Calculated properties

Task: estimate the HSE06@PBE result for Al₂HfO₆Sr (#155).
Answer: theoretical band gap 5.63 eV

As measured, MgSiN2 (Pna21) has a band gap of 5.6 eV (X-ray emission and absorption).
Q: What does HSE06@PBE give for chalcopyrite MgSiN2 (I-42d)?
A: The theoretical band gap is 4.78 eV.

Q: What does PBE give for a 2D slab of InS (biaxially strained in plane by +1%)?
A: The theoretical band gap is 1.97 eV.

Task: estimate the HSE06@PBE result for GeHf₂O₈Si (#82).
Answer: theoretical band gap 6.57 eV

Task: estimate the r²SCAN result for Ge₂Nb₃Ta₃ (#155).
Answer: theoretical band gap 0.00 eV

Task: estimate the vdW-DF2 result for AlO₃Sc (#12) (biaxially strained by +0.75% in the (001) plane).
Answer: theoretical band gap 4.12 eV

Q: What does LAK give for RuCoNi2 (C2/m)?
A: The theoretical band gap is 0.00 eV.

Task: estimate the HSE06 result for AlAuO₂ (#107) (at 8 GPa).
Answer: theoretical band gap 0.00 eV